| Compound | System | Theory | Remark | Initial-state O 1s binding-energy shift (relative to its element's mean in the defect-free film) [eV] | Initial-state O 1s binding-energy shift (relative to the same atom without the defect) [eV] |
|---|---|---|---|---|---|
| non-crystalline InGaZnO4 formed by cooling at 3 kelvin per picosecond | O atom (bonded to 2 Ga and 1 Zn; 3.70 Å from the defect) at interstitial H (charge +1; as a hydroxyl; nearest metals Ga at 2.4 Å, In at 2.6 Å, Zn at 2.7 Å, Zn at 2.7 Å and Ga at 2.9 Å) | r2SCAN | not checked against measurements; a learned potential made the glass; without the cell's charged background, about 0.2 eV higher per unit of positive charge; with the core hole its sign may differ | 0.11 | -0.12 |